Simulation summary

crystal	symmetry	method	result
ι-Ce₇O₁₂	-	r2SCAN+U	C15 1.5 GPa
Sr2PtSbO6	C2/m	r2SCAN	C46 5.4 GPa
monoclinic NaCaGeO₄H	P2₁	r2SCAN	C46 1.5 GPa
orthorhombic PbCsBr₃	Pnma	r2SCAN+rVV10	C11 32.1 GPa; C12 13.8 GPa; C13 18.9 GPa; C22 40.8 GPa; C23 14.6 GPa; C33 18.6 GPa
monoclinic AuAs₂	C2/c	r2SCAN	C46 -5.3 GPa
hexagonal Ni₄DyB	P6/mmm	r2SCAN	C11 288 GPa; C12 109 GPa; C13 120 GPa; C33 326 GPa; C44 76.1 GPa
orthorhombic RuTbB₂	Pnma	r2SCAN	C11 325 GPa; C12 90.3 GPa; C13 128 GPa; C22 376 GPa; C23 136 GPa; C33 329 GPa
InCrF6	R-3	r2SCAN+U	C11 61.1 GPa; C12 -10.1 GPa; C13 30.0 GPa; C33 95.6 GPa; C44 54.2 GPa; C14 -25.3 GPa
monoclinic Ga₂Ba₃N₄	C2/c	r2SCAN	C11 110 GPa; C12 50.1 GPa; C13 53.8 GPa; C22 146 GPa; C23 55.1 GPa; C33 122 GPa
Ca3MgFe2(CO3)6	P-1	r2SCAN+U	C11 191 GPa; C12 87.9 GPa; C13 65.5 GPa; C22 192 GPa; C23 69.5 GPa; C33 113 GPa
monoclinic TaPdF₆	C2/m	r2SCAN+rVV10	C11 24.5 GPa; C12 26.7 GPa; C13 17.9 GPa; C22 86.3 GPa; C23 37.9 GPa; C33 37.0 GPa
Ca2PtAuN	P4/mmm	r2SCAN	C11 127 GPa; C12 30.3 GPa; C13 60.0 GPa; C33 292 GPa; C44 31.2 GPa; C66 31.9 GPa